Simulation summary

Q: What does r2SCAN give for an O vacancy with added H near the interface of SiO2 on 4H-SiC(11-20) (z = 0.6 Å into amorphous SiO₂, with z = 0 at interface 1) (remark: one site in one model; one charge is only metastable; the passivant doesn't stay bonded at the defect; the same calculation in HSE06 missed its lab check)?
A: The trap energy ET − EV for the +3/+1 transition, with EV of 4H-SiC is -1.07 eV.

Task: estimate the r2SCAN result for an O vacancy with added H near the interface of amorphous SiO2 on amorphous InGaZnO4 (model 2) (2.3 Å into the amorphous InGaZnO4 from interface 1) (remark: one site in one model; one charge is only metastable; the glass itself may hold the carrier; the passivant doesn't stay bonded at the defect; a nearby site is lower; a lower state of another sort isn't counted; includes a wider rearrangement of the stack; an unsure charge correction; the same calculation in HSE06 missed its lab check).
Answer: (+3/+1) charge transition level above the VBM of amorphous InGaZnO₄ 2.26 eV

Q: What does HSE06 give for interstitial Mg in anatase TiO2 (I41/amd) (in the lowest form on its migration path) (remark: not checked against measurements)?
A: The P_min (q = +2, EF at VBM), lowest principal value of the elastic dipole tensor Pij (P > 0 for expansion) is 6.0 eV, the intermediate principal value of the force dipole tensor (elastic dipole, positive for dilation of the crystal) in the +2 charge state, EF at the valence band top is 10.1 eV and the largest elastic dipole eigenvalue at charge +2, Fermi energy at the valence-band maximum (positive if the lattice expands) is 17.9 eV.

Task: estimate the scalar-relativistic r²SCAN result for a pair of neutral Nb and Hf atoms in vacuum (lowest-energy electronic solution found, classical scattering integral over the repulsive part of the pair potential, Nb impact on Hf at rest, energy as E_lab) (remark: not checked against measurements).
Answer: nuclear stopping cross section at 152 eV 324 eV Å², nuclear stopping cross section at 456 eV 650 eV Å², nuclear stopping cross section at 1521 eV 1270 eV Å² and nuclear stopping cross section at 4562 eV 2130 eV Å²

Q: What does ωB97M-V/SMD//B3LYP-D4 give for the first transition state in the aqueous cleavage of the Si-O bond of Si(CH3)(OH)2-OSiH3 (a cluster model of a low-k organosilicate) by water (helped by NH3) (3 further explicit waters, etchant at 1 mol/L, associative path; at this point: Si-O forms and H transfer)?
A: The Si(central)–O(leaving) Wiberg index is 0.55, the IAO-derived charge of the silicon center is 1.77 e, the IAO partial charge of the leaving oxygen atom is -1.04 e and the Wiberg bond index of the forming Si–O bond is 0.44.

Task: estimate the a collision-limit estimate on ωB97M-V//PBE0-D3(BJ) with Lindemann falloff result for the gas-phase reaction Al(CH3CH(CH2)CH3)2F → Al(CH3CH(CH2)CH3)F + CH3CH(CH2)CH3 (remark: not checked against measurements).
Answer: upper-limit log10 k (k in s⁻¹) at 300 °C with 100 Pa of N₂ as bath gas -10.5

Q: What does scalar-relativistic MP2 give for an isolated pair of neutral O and Ar atoms (lowest electronic state found, relative to the separate atoms) (remark: not checked against measurements)?
A: The interaction energy ΔE_int at 0.35 Å is 957.8 eV, the interaction energy ΔE_int at 0.4 Å is 693.7 eV, the interaction energy ΔE_int at 0.45 Å is 520.9 eV, the interaction energy ΔE_int at 0.5 Å is 400.6 eV, the interaction energy ΔE_int at 0.6 Å is 234.5 eV and the interaction energy ΔE_int at 0.7 Å is 131.9 eV.

Q: What does LDA give for Al,F-codoped polar orthorhombic Hf₀.₅Zr₀.₅O₂ (Pca2₁) with Al on 12.5% of cation sites and F on 6.25% of anion sites (0 GPa, Hf₁₄Zr₁₄Al₄O₆₀F₄ quasirandom supercell, single configuration) (remark: a more distorted form of the stress-free polar phase is lower)?
A: The εr^S (static, mean) is 23.9, the static dielectric constant along the long a axis at fixed strain is 19.3, the static dielectric constant along b at fixed strain is 23.9 and the static dielectric constant parallel to the polarization axis c at constant strain is 28.6.

Task: estimate the scalar-relativistic r²SCAN result for an isolated pair of neutral Se and Te atoms (lowest electronic state found, the interaction energy over the bare nuclei's repulsion) (remark: not checked against measurements).
Answer: screening function φ(0.7 Å) 0.0240, screening function φ(0.8 Å) 0.0167, screening function φ(0.9 Å) 0.0115, screening function φ(1 Å) 0.00811, screening function φ(1.1 Å) 0.00581 and screening function φ(1.2 Å) 0.00420

Q: What does optB88-vdW//rev-vdW-DF2 give for B adlayer on the Ru(101̄1) surface (surface cell area 0.93 nm²)?
A: The average formation energy per adsorbate at a coverage of 22.7 nm⁻², relative to gas-phase BH₃ and H₂ is -1.24 eV and the average formation energy per adsorbate at a coverage of 23.8 nm⁻², relative to gas-phase BH₃ and H₂ is -1.23 eV.

Q: What does PBEsol give for α-PbO₂-type TiO₂ with 2 Sc substituted for Ti and 1 O vacancy per 16 formula units (minimum-energy configuration among those examined, at zero applied stress) (remark: the same calculation in r2SCAN+rVV10 missed its lab check; the rutile cell can't hold a distortion that may lower it; these methods wrongly put other TiO2 phases below rutile; the α-PbO2-type cell's phonons weren't tested)?
A: The ΔE vs. rutile is 8.7 meV per formula unit.

Task: estimate the transition-state theory on r²SCAN+rVV10 (no better than guessing on published processes) result for the initial uptake of bis(cyclopentadienyl)ruthenium after the inhibitor bis(dimethylamino)dimethylsilane (100 Pa; a layer with a one-molecule gap in each cell wherever it stays, which leaves SiOCH with none) on bare Cu(111) vs. methylated a-SiO₂ as a SiOCH model (2.8 nm⁻² Si-CH₃, 1.4 nm⁻² OH) (gas-phase precursor at a pressure of 10 Pa) (remark: this method missed its lab check on sticking probabilities; first steps on ideal surfaces, not a film's selectivity; one patch of a glass that a learned potential made; the slab may have a lower form; this approach missed its lab check on selectivity; uptake on Cu(111) may be too high; uptake on SiOCH may be too low).
Answer: log10 of the uptake selectivity for Cu(111) over SiOCH (ratio of rates) at 150 °C 18.2, log10 of the uptake selectivity for Cu(111) over SiOCH (ratio of rates) at 250 °C 14.0 and log10 of the uptake selectivity for Cu(111) over SiOCH (ratio of rates) at 350 °C 11.1

Q: What does r²SCAN with HSE06 band edges give for a phosphorus interstitial defect in cubic dysprosium oxide (with the chemical potential of phosphorus at 0 eV with respect to the elemental reference phase) (remark: a lower state may be missing; an unsure finite-size correction; the guest's 4f shell is frozen; not checked against measurements)?
A: The charge-state +5 formation energy (EF at the VB maximum) is -10.00 eV, the charge-state +3 formation energy (EF at the VB maximum) is -5.88 eV and the formation energy for EF in the middle of the band gap is 2.30 eV.

Task: estimate the LAK on r²SCAN geometries result for an O atom (of a hydroxyl; neighbours Zn at 1.98 Å (which has 5 O), Ga at 2.11 Å (5 O), Ga at 2.18 Å (5 O); H at 0.969 Å; 0.97 Å from the defect) at interstitial H (charge +1; as a hydroxyl; nearest metals Ga at 2.4 Å, Zn at 2.4 Å, Ga at 2.6 Å, Ga at 3.1 Å and Ga at 3.2 Å) in Ga-Zn-O in the amorphous phase (Ga:Zn at. ratio 5:1) (remark: such values missed their lab check; a learned potential made the glass).
Answer: NQCC C_Q for ¹⁷O -6.43 MHz and EFG asymmetry parameter η 0.41

Task: estimate the HSE06 on r²SCAN+rVV10 geometries result for 2H-WS2 (P63/mmc) with P on 2.08% of the S sites (7.7×10²⁰ cm⁻³) (bulk layered crystal, periodic array of neutral dopants, at the undoped r2SCAN+rVV10 lattice, no spin-orbit coupling) (remark: not checked against measurements).
Answer: hole Fermi energy (Ev − EF) with the acceptors replaced by host atoms and their holes compensated by jellium 0.469 eV

Q: What does HSE06 ΔSCF on r²SCAN geometries give for a substitutional tin atom complexed with a sodium interstitial defect in silicon (charge +1, atom: Sn with 4 Si at 2.52 to 2.62 Å and 1 Na at 2.83 Å, part of the defect) (remark: such values missed their lab check, which had only other elements; one k-point can split like atoms by about 0.3 eV)?
A: The Sn 3d XPS chemical shift vs. Sn on the Si site (q = 0) is 0.40 eV.

Q: What does DD-PBE0 on HSE06 geometries give for a carbon interstitial defect in aluminum nitride (charge +1, spin 1/2, about Cs symmetry, nucleus: Al with 3 N at 1.85 to 1.86 Å and 1 C at 1.95 Å, 2.72 Å from the atom with the most spin, mean of 2 alike)?
A: The ²⁷Al quadrupolar coupling constant is 9.98 MHz and the Voronoi atomic spin population ρ is 0.064 electrons.

Task: estimate the PBEsol on HSE06 geometries result for substitutional copper on the zinc site in zinc oxide (charge +1, spin 1, about C1 symmetry, nucleus: Cu with 4 O at 1.88 to 1.91 Å, part of the defect and with the most spin).
Answer: Voronoi atomic spin population ρ 0.787 electrons

Q: What does r2SCAN give for substitutional silicon on the titanium site in titanium nitride (remark: not checked against measurements)?
A: The relaxation volume ΔV_rel is -2.7 Å^3, the strain derivative of the formation energy under tensile biaxial strain in the (001) plane is 79 meV/% and the strain coefficient of the formation energy for uniaxial stress along [100], tension positive is 33 meV/%.

Q: What does HSE06 give for interstitial H near the interface of HfO2 on Si(001) (6.9 Å into the amorphous HfO2 from interface 2, the lower (001) face of Si against HfO2, bonded to 1 O at charge +1, bonded to 2 Hf at charge -1) (remark: one site in one model; shallow levels aren't counted)?
A: The defect charge stable across the Si bandgap is 1 e.

Q: What does LAK + Landauer transport give for the (30-34)[1-210] symmetric tilt grain boundary in hcp Os (remark: the same calculation in r2SCAN missed its lab check)?
A: The areal resistance is 0.660 fΩ m², the average reflection probability R is 47.1 % and the G/A (Landauer) is 0.7144 ×10¹⁵ S/m².

Q: What does a collision-limit estimate on ωB97M-V//PBE0-D3(BJ) give for the gas-phase reaction NiCl2(OH2) → NiCl2 + H2O (remark: not checked against measurements)?
A: The upper-limit estimate of log10(k∞ / s⁻¹) at T = 200 °C is 7.3, the upper-limit estimate of log10(k∞ / s⁻¹) at T = 300 °C is 8.8 and the upper-limit estimate of log10(k∞ / s⁻¹) at T = 400 °C is 9.7.

Q: What does r²SCAN+rVV10 give for a shorted MIM capacitor with a wurtzite GaN(0001) dielectric and Mo(110) electrodes (8 cation monolayers, single-domain state, abrupt contacts to body-centred cubic Mo strained onto the film) (remark: this method missed its lab check; a band edge is near the Fermi level in r2SCAN+rVV10, so carriers may spill into the film; includes any change in the interface's bonding)?
A: The electron barrier change ΔΦn upon polarization switching (away from the electrode minus toward it) is -1.15 eV, the electron barrier change ΔΦn upon switching, scaled to the thick-film limit (polarization away from the electrode minus toward it) is -1.10 eV and the eff. screening length is -0.036 Å.

Q: What does ωB97M-V//ωB97X-D3(BJ) give for gaseous BF3(OH2) (name: aquatrifluoroboron) (remark: not checked against measurements)?
A: The adiabatic ionisation potential (AIP) for forming the cation as weakly bound fragments is 12.12 eV and the adiabatic electron affinity (anion is a weakly bound complex of fragments) is 0.06 eV.

Q: What does ωB97M-V//ωB97X-D3(BJ) give for the gas-phase reaction SeOBr₂⁻ → SeBr₂ + O⁻ (remark: not checked against measurements)?
A: The energy change on dissociation at 0 K is 4.89 eV.

Task: estimate the LAK result for O on N's site in a stack of amorphous ZrO2 between TiN(001) electrodes (in the electrode's outer plane at interface 1, at a site bonded to 5 Ti, 8.6×10¹³ per cm²) (remark: one site in one model; not checked against measurements).
Answer: defect formation energy for electrons exchanged with the electrode Fermi level, with respect to O₂ and N₂ molecules -2.25 eV

Q: What does r²SCAN on HSE06 geometries give for a gold interstitial defect in β-silicon nitride (charge 0, spin 1/2, about C3h symmetry, nucleus: Si with 4 N at 1.73 Å, 6.06 Å from the atom with the most spin, mean of 6 alike) (remark: the isotropic part lacks core polarization)?
A: The ²⁹Si isotropic hyperfine coupling constant is -1.11 MHz and the anisotropic ²⁹Si hyperfine constant b (A∥ = a + 2b) is -0.05 MHz.

Task: estimate the scalar-relativistic r²SCAN result for a pair of neutral Mg and Al atoms in vacuum (lowest electronic state found, head-on collision, vs. center-of-mass energy) (remark: not checked against measurements).
Answer: turning-point distance for a collision energy of 1000 eV 0.3557 Å and turning-point distance for a collision energy of 3000 eV 0.2186 Å

Task: estimate the r²SCAN+rVV10 result for the Ruddlesden–Popper (RP) compound Ba₃Zr₂O₇ ((001) film coherently strained by 0% in plane, I4/mmm, undistorted RP cell frame with a ≤ b) (remark: not checked against measurements; functionals give different space groups).
Answer: lattice parameter a 4.191 Å, lattice parameter b 4.191 Å, c-axis length 21.790 Å, V/f.u. 191.40 Å^3 and average cation–anion–cation bond angle between linked octahedra 178.9 deg

Q: What does RPBE//rev-vdW-DF2 give for the reaction CH3NH* → CH3N* + H* on Si-terminated Mo3Si(110)?
A: The activation energy from the adsorbed reactant is 1.46 eV.

Task: estimate the HSE06-D3(BJ)//r²SCAN+rVV10 with a CCSD(T) cluster correction result for the etch step (*O)2SiF2 + HCl(g) → (*O)SiClF2 + *OH (HCl breaking the Si-O back bond) on α-quartz SiO₂(0001) at a coverage of 9.7 F nm⁻² (1.44 nm² surface cell) (remark: r2SCAN+rVV10 missed its lab check on barriers).
Answer: activation energy from the adsorbed state 1.72 eV, transition-state energy relative to the separated reactants 1.54 eV, activation energy of the reverse reaction 0.83 eV and overall barrier height (largest energy of any state relative to any preceding state) 1.72 eV

Q: What does LDA give for GaN, layered hexagonal, buckling suppressed by constraint, Sc dopant on 25% of cation sites (wz (0001) in-plane lattice, ε∥ = +1%, 1 SQS, Ga₃₆Sc₁₂N₄₈) (remark: not checked against measurements)?
A: The lattice parameter a is 3.271 Å and the unit-cell parameter c is 4.744 Å.